First-principles data

Within r2SCAN+rVV10, RuAu3P3 [Pmn21] is found to have a net magnetic moment of 0.00 μB per atom.

MnS [Ibam] was studied in DFT (r2SCAN), where its density equals 3.30 g/cm³ and its cohesive energy equals 4.10 eV/atom. Measurements on MnS (Fm-3m) find a density of 4 g/cm³ and a cohesive energy of 773.7 kJ/mol (enthalpy of atomisation at 298 K).

Within DFT (r2SCAN), Ti4Mn6AlGe [#38] is found to have a formation energy of -0.25 eV per atom.

Within r2SCAN+rVV10, AgNiPS4 [#1] is found to have a density of 4.07 g/cm³, an energy above competing phases of 48 meV/atom, a cohesive energy of 3.74 eV/atom and a states at Fermi level of 0.07 per eV per atom.

Within DFT (r2SCAN), CaZnHf2N4 [Cm] is found to have a volume of 12.5 Å³ per atom.

CsNa3TiS4 [P-43m] was studied in HSEsol, where its theoretical band gap equals 3.78 eV.

Within r2SCAN+U+rVV10, CrSbO3 [#148] is found to have a density of 5.08 g/cm³.

Within DFT (r2SCAN), BaFeTe3 [#14] is found to have a formation energy of -0.83 eV per atom.